First-principles data

When MnTe₂V (R-3m) (transition: Néel) is calculated with PBE+U linear response, the Curie-Weiss temperature by linear response is 176 K, the magnon bandwidth by linear response is 60 meV and the magnon speed by linear response is 2.0 km/s.